First-principles data

GeTe3Y (space group P-31m, No. 162) was studied in r²SCAN, where its shear modulus of elasticity equals 11 GPa and its E equals 26 GPa.
Ni2GeSi (space group Pmc21) was studied in r²SCAN, where its shear modulus of elasticity equals 81 GPa and its E equals 208 GPa.
Within r2SCAN+rVV10, Mo3Sb4Te3 (space group Im-3m) is found to have a shear modulus of elasticity of 64 GPa and an E of 163 GPa.
CoMn2O6 (space group P-31m) was studied in r2SCAN+U+rVV10, where its shear modulus of elasticity equals 48 GPa and its E equals 119 GPa.
AsCdRb (space group P63/mmc, No. 194) was studied in r²SCAN, where its shear modulus of elasticity equals 19 GPa and its E equals 46 GPa.
O7Pb2Si2Zn (space group P-421m, No. 113) was studied in r²SCAN, where its shear modulus of elasticity equals 38 GPa and its E equals 98 GPa.
Within r2SCAN+U, IrNiO6Sr2 (space group Pmn21, No. 31) is found to have a shear modulus of elasticity of 58 GPa and an E of 153 GPa.
Within r2SCAN+D4, Pt2Cu (space group P-3m1) is found to have a shear modulus of elasticity of 79 GPa and an E of 213 GPa.